First-principles data

Hf3Pt4Sb4 in No. 121 was studied in r²SCAN, where its volume equals 22.9 Å³ per atom.
Within r2SCAN+rVV10, SrIn2Bi in P4/mmm is found to have an interband ε2 (0.5 eV) of 103, an interband ε2 (0.75 eV) of 81, an interband ε2 (1 eV) of 51, an interband ε2 (1.25 eV) of 28, an interband ε2 (1.5 eV) of 24 and an interband ε2 (2 eV) of 14.
Ca3YSc3Te8 in No. 166 was studied in r2SCAN+rVV10, where its volume equals 29.8 Å³ per atom.
Within r²SCAN, SmPtGa in No. 62 is found to have an elastic constant (C44) of 52.1 GPa, an elastic constant (C55) of 15.4 GPa and an elastic constant (C66) of 26.6 GPa.
KPbCu2Br6 in No. 1 was studied in HSE, where its calculated least direct gap equals 0.27 eV.
Within r²SCAN, Hf3Pd4As4 in No. 6 is found to have an elastic constant (C46) of -0.1 GPa.
Within r²SCAN, Zr2Ni2Rh in No. 127 is found to have a mean Bader charge (Zr) of 1.60 e, a mean Bader charge (Ni) of -1.05 e and a mean Bader charge (Rh) of -1.10 e.
Y3MgCu2AgIn2 in No. 38 was studied in r²SCAN, where its electrons per atom (filled shells, Y 4d) equals 2.2, its band centre from the Fermi level (filled shells, Y 4d) equals -1.79 eV, its electrons per atom (filled shells, Cu 3d) equals 9.7, its band centre from the Fermi level (filled shells, Cu 3d) equals -3.11 eV, its electrons per atom (filled shells, Ag 4d) equals 9.7 and its band centre from the Fermi level (filled shells, Ag 4d) equals -5.54 eV.
Within r²SCAN, ScZr2ZnN in No. 123 is found to have an interband ε2 (3 eV) of 16 and an interband ε2 (5 eV) of 6.1.
Within r²SCAN, TiTaMnFe in No. 99 is found to have a mean Bader basin volume (Ti) of 9.8 Å³, a mean Bader basin volume (Ta) of 14.3 Å³, a mean Bader basin volume (Mn) of 14.7 Å³ and a mean Bader basin volume (Fe) of 15.3 Å³.
NiAs-type CuSn was studied in r²SCAN, where its unscreened plasma energy of free electrons equals 8.26 eV, its least unscreened plasma energy over polarisations equals 7.66 eV, its lowest plasmon equals 14.49 eV, its plasmonic quality −ε1/ε2 at 633 nm equals 1.0, its sunlight absorbed by an opaque piece equals 21 % and its daylight through a 10 nm film equals 15 %.
SrCu2Zn in No. 160 was studied in r²SCAN, where its permittivity at 633 nm (ε1) equals -10 and its permittivity at 633 nm (ε2) equals 5.5.